Computed values

[r2SCAN+rVV10] free-standing (010) slab of monoclinic (P21/c) ZrO₂ with 6 cation layers, each face with 2 extra O in peroxide form per 27 Å² surface cell (remark: not checked against measurements): surface energy (mean of both faces, relative to the crystal and free O2 at 0 K) = 1.52 J/m^2, ΔE vs. bulk m-phase (P21/c) and free O₂ at 0 K = 423.7 meV per cation, oxygen adsorption energy E_ads per adatom in the peroxo configuration, with respect to the clean film and O₂ (exothermic if negative) = -0.069 eV, vacuum-level difference ΔE_vac between the two sides (absolute value) = 0.01 eV, ionization energy shift with respect to the bare film (referenced to the bulk band edge, average of both faces) = 0.13 eV
[r2SCAN+rVV10] ZrF₄ (β polymorph), (100) surface, reaction Zr* + 4 F* + SiH4(g) → Zr vacancy + ZrHF3(g) + SiH3F(g) at a top Zr atom (originally bonded to 6 F), 1.54 nm² surface cell (remark: this method missed its lab check on which materials etch): overall ΔE per removed atom = 4.55 eV
[optB88-vdW//r2SCAN+rVV10] a-HfO₂ slab with 6.7 surface OH per nm², reaction O-[C5H13O2Si]* + Hf(NMe2)4 → O-Hf(NMe2)3* + [C5H13O2Si]NMe2* (Hf(NMe2)4 = tetrakis(dimethylamido)hafnium) at a full inhibitor layer of trimethoxy(propyl)silane (bound by Si(nPr)(OMe)3 + H* → SiC5H13O2* + CH4O; 2.5 per nm²), less one molecule per cell,, 1.19 nm² supercell (remark: not checked against measurements; from a constrained structure, not a true saddle; one patch of a glass that a learned potential made; the true top may be higher): ΔE‡ relative to the separated reactants = 0.33 eV, energy barrier with respect to the adsorbed state = 1.53 eV
[B3LYP-D4/C-PCM] the aqueous cleavage of the Si-Si bond of SiH(SiH3)2-SiH3 (a cluster model of silicon) by NH3, 3 further explicit waters, etchant at 1 mol/L, direct path with no adduct (remark: this method missed its lab check): Gibbs energy change at 25 °C on going from the structure at the foot of the ωB97M-V barrier to the one at its top = 148.3 kJ/mol
[DFT-HSE06] threefold-coordinated Si atom bonded to two N and one O, close to the Si₂N₂O/Si(001) interface, 3.5 Å into the amorphous Si2N2O from interface 1, total charge 0, reaction: Si• + H2 → Si-H + H (remark: one path at one site in one model; not checked against measurements): forward barrier height = 0.24 eV, reverse reaction barrier = 0.08 eV, reaction energy = 0.15 eV
[DFT-r2SCAN] amorphous InGaZnO4 (cooled at 3 K/ps), In atom (with a share of the trapped electrons; neighbours O at 2.13, 2.15, 2.19 and 2.33 Å; nearest metal Ga at 2.73 Å; 4.96 Å from the defect) at an O vacancy holding one H (charge -1; as H on metal; the missing O was bonded to 3 Ga; nearest metals Ga at 1.9 Å, Ga at 2.4 Å, Ga at 2.5 Å, Ga at 2.7 Å and Zn at 3.4 Å) (remark: such values missed their lab check, which had only other elements; a learned potential made the glass; it may ionize in a larger cell; metals trap two of the electrons, and in HSE06 such forms are almost never as stable as charge +1; the sign means little, as η is near 1): ¹¹⁵In quadrupolar coupling constant C_Q = -143 MHz, quadrupole asymmetry parameter η = 0.93
[scalar-relativistic r2SCAN] I + Xe system (two neutral atoms in free space), ΔE = E_pair − ΣE_atom, lowest electronic state identified (remark: not checked against measurements): two-body interaction energy at 2.4 Å separation = 2.935 eV, two-body interaction energy at 2.6 Å separation = 1.342 eV, two-body interaction energy at 2.8 Å separation = 0.543 eV, two-body interaction energy at 3 Å separation = 0.165 eV, two-body interaction energy at 3.25 Å separation = -0.020 eV, two-body interaction energy at 3.5 Å separation = -0.068 eV
[transition-state theory on r2SCAN+rVV10] a-SiO₂ slab with 4.1 surface OH per nm², tricarbonyl(2,3-dimethylbutadiene)ruthenium adsorbed on a full inhibitor layer of trimethoxy(propyl)silane (bound by Si(nPr)(OMe)3 + H* → SiC5H13O2* + CH4O; 2.8 per nm²), 10 Pa gas pressure, 1.45 nm² cell (remark: not checked against measurements; one patch of a glass that a learned potential made; the slab has a lower form; with estimated vibrations): log10 of the fractional coverage of physisorbed or chemisorbed intact molecules in equilibrium with the gas at 250 °C, not counting reactions = -9.6
[transition-state theory on r2SCAN+rVV10] amorphous Si₃N₄ film surface with NH₂ and NH site densities of 4.3 and 4.3 nm⁻², respectively, reaction [C2H3O2]* + Ru(cymene)(chd) → [C2H3O2]Ru(cymene)* + chd (Ru(cymene)(chd) = (1,3-cyclohexadiene)(p-cymene)ruthenium) at a full inhibitor layer of acetic acid (bound by AcOH + NH2* → C2H3O2* + NH3; 4.3 per nm²), less one molecule per cell,, 10 Pa gas pressure, 1.16 nm² cell (remark: not checked against measurements; from a constrained structure, not a true saddle; its edge-sharing tetrahedra may be unusually reactive; one patch of a glass that a learned potential made; the slab has a lower form; the true top may be higher; with estimated vibrations): log10 of the net rate per site in s⁻¹ at 150 °C, ignoring competing reactions = -28.1, log10 of the net rate per site in s⁻¹ at 250 °C, ignoring competing reactions = -22.9, log10 of the net rate per site in s⁻¹ at 350 °C, ignoring competing reactions = -19.3
[r2SCAN+rVV10] adsorbed F atom on the bare (0001) surface of titanium, θ = 0.84 nm⁻² (remark: the slab's magnetism is unchecked; the slab's magnetism is probably much exaggerated): shortest F-Ti bond length between adsorbate and surface = 2.08 Å
[HSE06 (partly with r2SCAN force constants) + T-matrix and Boltzmann transport] GaAs, Mo_Ga center, q = -1, without phonon-carrier scattering (remark: the same calculation in r2SCAN missed its lab check on dopants that give free carriers; the defect's scattering is probably a little low; the change in the bonds probably reaches beyond the atoms calculated; from a small supercell, whose images affect the defect strongly): phononic thermal conductivity at room temperature with 1 × 10¹⁷ defects per cubic centimeter = 46.2 W m⁻¹ K⁻¹, κL at room temperature with 1 × 10¹⁸ defects/cm³ = 46.1 W m⁻¹ K⁻¹, phonon thermal conductivity at room temperature and a defect density of 1 × 10¹⁹ cm⁻³ = 45.1 W m⁻¹ K⁻¹, 300 K lattice thermal conductivity at a defect density of 1E20 cm-3 = 38.3 W m⁻¹ K⁻¹, κ_lat(300 K) at a defect concentration of 1×10²¹ cm⁻³ = 21.0 W m⁻¹ K⁻¹
[DFT-HSE06] nitrogen-on-oxygen substitutional defect in amorphous indium-gallium-zinc oxide (In:Ga:Zn molar ratio of 2:1:3), parent site O, CN = 3: Ga 1.78 Å, Zn 1.88 Å, Zn 1.97 Å, Fermi level: CBM, references: ½N₂, ½O₂ (remark: a learned potential made the glass; not checked against measurements, and a related check on crystals missed; one site in one model): formation energy of the defect in the +1 charge state = 4.90 eV, formation energy of the defect in the -1 charge state = 4.23 eV